Computed values

Q: What does DD-RSH-CAM give for interstitial fluorine in m-ZrO₂ (remark: the guest may have taken a host atom's site)?
A: The distance between F and its nearest neighbor Zr in the +3 charge state is 2.19 angstrom and the distance between F and its nearest neighbor Zr in the +1 charge state is 2.16 angstrom.

Task: estimate the harmonic transition-state theory on r²SCAN+rVV10//rev-vdW-DF2 result for the surface reaction AlH(CH₃)₂* + TiF₄* → AlH(CH₃)₂F* + TiF₃* on the Al-terminated γ-TiAl(110) surface (remark: the same calculation in rev-vdW-DF2 missed its lab check on barriers; the energy of spin polarization is rev-vdW-DF2's; the slab's lower magnetic state isn't used).
Answer: log10(k_rev/s⁻¹) at 300 °C, per site at unit coverages 10.9

Q: What does HSE06 give for C on O's site next to F on O's site in monoclinic HfO2 [P21/c] (charge +2, spin 1/2, on the O site with 3 Hf at a mean 2.08 Å and the O site with 3 Hf at a mean 2.08 Å, about C1 symmetry, nucleus: O with 1 C at 1.45 Å and 3 Hf at 2.20 to 2.21 Å, 1.45 Å from the atom with the most spin)?
A: The ¹⁷O HFC principal value Aii (lowest in magnitude) is -0.13 MHz, the ¹⁷O A-tensor eigenvalue of intermediate magnitude is 1.79 MHz, the oxygen-17 hyperfine interaction tensor eigenvalue farthest from zero is -36.3 MHz and the A_iso^core(¹⁷O) is 8.85 MHz.

Task: estimate the PBEsol ΔSCF on r²SCAN geometries result for interstitial nickel paired with a substitutional carbon impurity in Si (charge 0, atom: C with 4 Si at 2.00 to 2.02 Å, part of the defect) (remark: such values missed their lab check; one k-point can split like atoms by about 0.3 eV).
Answer: C 1s XPS chemical shift vs. C on the Si site (q = 0) -0.13 eV

Q: What does r²SCAN+rVV10 give for single Rh atom on a freestanding h-BN sheet, one layer thick, with one B atom removed (at the energy maximum along the penetration reaction coordinate)?
A: The vertical distance from the sheet midplane is 0.09 angstrom, the net atomic charge of Rh from Bader analysis is 0.81 e, the local magnetic moment on the Rh atom from Hirshfeld partitioning is 0.00 Bohr magnetons, the N↑ − N↓ is 0 Bohr magnetons, the shortest Rh-N distance is 1.82 angstrom and the energy penalty for distorting the sheet is 0.84 eV.

Task: estimate the LAK ΔSCF on r²SCAN geometries result for an O atom (neighbours In at 2.07 Å (which has 5 O), In at 2.14 Å (5 O), In at 2.18 Å (5 O), In at 2.33 Å (6 O)) in In₂O₃ in the amorphous state (defect-free quenched configuration #4) (remark: not checked against measurements; a learned potential made the glass).
Answer: O 1s BE shift vs. mean O BE of the defect-free film 0.24 eV

Task: estimate the detailed balance with unit sticking on rev-vdW-DF2 result for adsorbed CH₃Cl on ε-TaN(101̄1) (N termination) (remark: this method missed its lab check on binding energies).
Answer: lg(k_des/s⁻¹) at T = 200 °C 4.1, lg(k_des/s⁻¹) at T = 300 °C 6.0 and lg(k_des/s⁻¹) at T = 400 °C 7.3

Q: What does HSE06 give for interstitial nitrogen paired with a phosphorus dopant on a silicon site in 4H-SiC (4H polytype, charge +1, spin 1/2, on the quasi-cubic site of Si, about C1 symmetry, nucleus: Si with 1 N at 1.72 Å and 3 C at 1.84 to 1.91 Å, 2.53 Å from the atom with the most spin, mean of 2 alike) (remark: the isotropic part lacks core polarization)?
A: The ²⁹Si Fermi contact term is -71.2 MHz and the ²⁹Si anisotropic hyperfine parameter b (with A∥ = a + 2b) is -5.10 MHz.

Task: estimate the ωB97M-V//ωB97X-D3(BJ) result for gaseous SiEtCl2 (name: dichloro(ethyl)silicon).
Answer: contribution of silicon 3p atomic orbitals to the molecular orbital holding the excess electron in the relaxed anion 42 %, contribution of silicon 3s atomic orbitals to the molecular orbital holding the excess electron in the relaxed anion 25 %, contribution of chlorine 3p atomic orbitals to the molecular orbital holding the excess electron in the relaxed anion 17 %, contribution of carbon 2p atomic orbitals to the molecular orbital holding the excess electron in the relaxed anion 10 % and root-mean-square radius of the excess electron's orbital at the optimized anion geometry 1.9 angstrom

Task: estimate the ωB97X-D3(BJ) result for a ligand-exchange intermediate for TiBr₄(g) + Al(C₂H₅)₃(g) → Ti(C₂H₅)Br₃(g) + Al(C₂H₅)₂Br(g) (spin singlet, original and newly formed bonds coexisting).
Answer: r(Al–Br) for the bond made in the reaction 2.35 angstrom and bond order (Mayer) of the Al–Br bond formed on going from reactants to products 0.72

Task: estimate the r²SCAN+rVV10 result for tetrakis(ethylmethylamido)hafnium adsorbed on a full inhibitor layer of acetylacetone (enol) (bound by Hacac → C5H7O2* + ½ H2; 2.5 per nm²), less one molecule per cell, on bare Ru(0001) (1.57 nm² cell) (remark: not checked against measurements).
Answer: molecular ΔE_ads (negative for binding) -1.39 eV

Q: What does ωB97M-V//ωB97X-D3(BJ) give for the gas-phase dissociation CuCl(NCMe) → CuCl + MeCN (NCMe: acetonitrile) (remark: not checked against measurements)?
A: The BDE(0 K) is 1.69 eV.

Task: estimate the PBEsol (partly with r²SCAN force constants) + T-matrix and Boltzmann transport result for Pb on Al's site in wurtzite AlN [P63mc] (charge +1, no free-carrier scattering, 1e20 defects/cm³) (remark: the same calculation in r2SCAN missed its lab check on dopants that give free carriers; the defect's scattering is probably a little low; from a small supercell, whose images affect the defect strongly).
Answer: mean defect scattering rate of 2 THz phonons 25 ns⁻¹, mean defect scattering rate of 3 THz phonons 800 ns⁻¹, mean defect scattering rate of 4 THz phonons 120 ns⁻¹, mean defect scattering rate of 6 THz phonons 57 ns⁻¹, mean defect scattering rate of 8 THz phonons 89 ns⁻¹ and mean defect scattering rate of 12 THz phonons 80 ns⁻¹

Task: estimate the r²SCAN+rVV10 result for an N atom (bonded to 2 C and Zr; accepting an H bond from O; one of 3 alike) of intact adsorbed Zr(NMe2)4 on amorphous InGaZnO4 with 6.9 OH per nm² (coverage 0.86 per nm²) (remark: one small patch, and a learned potential made the glass; the surface is metastable, as it has a lower form; at best metastable, as a reacted form is lower).
Answer: shortest N-C bond distance 1.46 angstrom, max. N-C bond distance 1.47 angstrom, N-Zr bond distance 2.14 angstrom, acceptor···H separation in the H bond accepted from O–H 1.61 angstrom and height above the topmost non-hydrogen atom of the adsorbate-free surface 0.7 angstrom

Task: estimate the r2SCAN result for a Si dangling bond (backed by three O) with added H near the interface of nitrided SiO2 on Si(001) (5.9 Å into the a-SiO₂ from interface 1) (remark: one site in one model; shallow levels aren't counted; a lower structure may be missing).
Answer: stable charge state throughout the Si band gap 0.00 e

Task: estimate the HSE06 result for V_O near the interface of m-HfO₂ (001) over amorphous SiO₂ (2.0 Å into the amorphous SiO2 from interface 1, at a site bonded to 2 Si, Fermi level at the VBM of monoclinic HfO2, against O2 molecules) (remark: one site in one model; not checked against measurements).
Answer: formation energy, charge state +2 -2.87 eV and formation energy, charge state +1 1.40 eV

Q: What does r²SCAN+rVV10 give for one Zr atom on free-standing monolayer 1H-MoSe2 with two Se vacancies, one in each face and as close as they can be (remark: this method missed its lab check)?
A: The binding energy at the most stable site, relative to the free atom (positive = bound) is 6.08 eV, the ETS − E_free atom for penetration through the sheet is -3.74 eV, the energy relative to bulk Zr at its deepest site is -0.12 eV, the formation energy of the pass-through transition state, referenced to bulk Zr is 2.22 eV, the ΔE at the most stable site, relative to an adatom on the defect-free sheet is -3.70 eV and the saddle-point energy for permeation through the sheet, relative to an adatom on the pristine sheet is -1.36 eV.

Q: What does ωB97M-V//ωB97X-D3(BJ) give for gaseous AsMe (name: methylarsenic)?
A: The adiabatic ionization potential is 8.46 eV.

Q: What does optB88-vdW//rev-vdW-DF2 give for the reaction SiHN(CH3)2* → N(CH3)2* + SiH* on Si-terminated hexagonal MoSi2(10-11) (remark: the same calculation in rev-vdW-DF2 missed its lab check)?
A: The transition-state energy relative to the adsorbed reactant is 0.53 eV.

Task: estimate the r²SCAN+rVV10 result for oxygen vacancy near the a-SiO₂/a-InGaZnO₄ interface (model 2) (2.3 Å into the amorphous InGaZnO4 from interface 1, total charge 0, reaction: the O vacancy + H2 → 2 H on its cations) (remark: one path at one site in one model; not checked against measurements).
Answer: forward activation energy 0.86 eV, activation energy for the reverse reaction, Ea,r 1.61 eV and reaction energy -0.75 eV

Q: What does ωB97M-V//ωB97X-D3(BJ) give for dissociative electron attachment to gas-phase SiH₃I yielding SiH₃⁻ + I (remark: not checked against measurements)?
A: The thermochemical threshold at 0 K is 1.66 eV.

Task: estimate the HSE06-D3(BJ)//r²SCAN+rVV10 result for the etch reaction YF3(s) + 2 NH3(g) → YF3(NH3)2(g) of bulk crystalline YF₃ [Pnma] (remark: only r2SCAN+rVV10 has a lab check's verdict).
Answer: overall energy of reaction per atom etched 2.14 eV

Task: estimate the r²SCAN+rVV10 result for the reaction La-O + HF → La-F + H-O of one molecule with one La-O bond in LaAlO₃ in the amorphous state (at one 2.22 Å bond picked for a low product, with the attacked La bonded to 6 O, and the leaving O to 3 La at angles of 118° and 127° to the bond, in the product) (remark: a learned potential made the glass; other bonds change too; the molecule falls apart with no barrier; the attacked bond doesn't fully break).
Answer: La(attacked)–O(leaving) distance 2.43 angstrom, La(attacked)–F(molecule) distance 2.36 angstrom, distance between the F of the molecule and the transferred H 2.90 angstrom and leaving O–transferred H separation 1.00 angstrom

Q: What does ωB97X-D3(BJ) give for gaseous RuI(CO)3 (name: tricarbonyliodoruthenium)?
A: The zero-point vibrational energy is 0.702 eV, the min. harmonic vib. freq. is 42 cm^-1 and the maximum harmonic vibrational wavenumber is 2248 cm^-1.

Task: estimate the PBEsol result for polar orthorhombic (Pca21) Hf0.5Zr0.5O2 with La on 6.25% of the cation sites and compensating vacancies on 1.56% of the O sites (clamped to the polar phase's (111) plane at -1% biaxial strain, in its own lowest orientation, one quasi-random Hf15Zr15La2O63 cell) (remark: not checked against measurements).
Answer: total energy difference with respect to the Pca2_1 ferroelectric film 0.0 meV per formula unit

Task: estimate the a collision-limit estimate on ωB97M-V//PBE0-D3(BJ) result for the gas-phase reaction MoCl4(NCMe)2 → MoCl4(NCMe) + MeCN (NCMe: acetonitrile) (remark: not checked against measurements; at the collision or kT/h limit).
Answer: log10(k∞,max/s⁻¹) at 300 °C 13.1

Q: What does rev-vdW-DF2 give for AlH(Me-amd) adsorbed on Cu(111) (Me-amd: N,N'-dimethylacetamidinate)?
A: The shortest interfacial Al–Cu bond, adsorbate Al to surface Cu is 2.44 angstrom, the shortest interfacial H–Cu bond, adsorbate H to surface Cu is 1.66 angstrom, the adsorbate Al–N bond length is 1.92 angstrom, the longest carbon-nitrogen bond length in the adsorbate is 1.45 angstrom, the adsorbate Al–C bond length is 2.33 angstrom and the r(C–C) within the adsorbate is 1.49 angstrom.

Task: estimate the rev-vdW-DF2 result for cyclo[CH(SiCl3)CHCHCHCH] adsorbed on Si-terminated MnP-type RhSi(011) (axes b < a < c).
Answer: shortest interfacial C–Si bond, adsorbate C to surface Si 1.93 angstrom, shortest interfacial C–Rh bond, adsorbate C to surface Rh 2.41 angstrom, longest chlorine-silicon bond length in the adsorbate 2.06 angstrom, adsorbate Si–C bond length 1.87 angstrom and r_max(C–C), adsorbate-internal bonds 1.57 angstrom

Task: estimate the harmonic transition-state theory on r²SCAN+rVV10//rev-vdW-DF2 result for the reaction Ir(C2H4)2(Cp)* + O* → Ir(cyclo[CCHCHCHCH])(C2H4)2* + OH* on Ir(211) (remark: the same calculation in rev-vdW-DF2 missed its lab check on barriers).
Answer: log₁₀(k1/s⁻¹), forward step, per site with θ = 1 for each adsorbed reactant, T = 200 °C 2.6, log₁₀(k1/s⁻¹), forward step, per site with θ = 1 for each adsorbed reactant, T = 300 °C 4.6, log₁₀(k1/s⁻¹), forward step, per site with θ = 1 for each adsorbed reactant, T = 400 °C 6.0 and log10(k_rev/s⁻¹) at 300 °C, per site at unit coverages -13.8

Task: estimate the B2GP-PLYP-D3(BJ)//ωB97X-D3(BJ) result for gaseous SCl2 (name: sulfur dichloride) (remark: not checked against measurements).
Answer: vertical ionization energy 9.49 eV, VEA 0.33 eV and vertical detachment energy (VDE) of the anion 3.68 eV

Q: What does ωB97X-D3(BJ) give for the transition state for the gas-phase protolysis reaction NbF₅ + H₂O₂ → Nb(OOH)F₄ + HF (singlet pathway)?
A: The forming H–F bond length is 1.09 angstrom and the H–F Mayer bond order (forming bond) is 0.58.

Q: What does r²SCAN+rVV10 give for the reaction Hf* + 4 F* + 3 SiI4(g) → Hf vacancy + HfFI3(g) + 3 SiFI3(g) at a top Hf atom (originally bonded to 6 F) on HfF₄ (amorphous) (1.39 nm² slab cell) (remark: this method missed its lab check on which materials etch; one site of one small amorphous model)?
A: The overall energy of reaction per atom etched is 2.26 eV.